Simulation summary

According to DFT (r2SCAN), Pd5Ra (P6/mmm) has an enthalpy of formation of -0.3 eV atom⁻¹.
At the hybrid DFT (HSE06) level, As4Ba3Cu6Mg6P8Sr6 (C2/m) shows an enthalpy of formation of -1.0 eV atom⁻¹.
At the r2SCAN+rVV10 level, K2RbSc9Te12 (P-31m) shows an enthalpy of formation of -1.4 eV atom⁻¹.
According to DFT (r2SCAN), GeS8Sc2Zr2 (C2/m) has an enthalpy of formation of -1.7 eV atom⁻¹.